Computed values

- ordered Si0.5Ge0.5O2 in F-43m: DFT (LDA) (remark: doubtful: it includes the strain energy of another functional's geometry) mixing enthalpy with respect to Fd-3m SiO2 and Fd-3m GeO2 6.897 meV atom⁻¹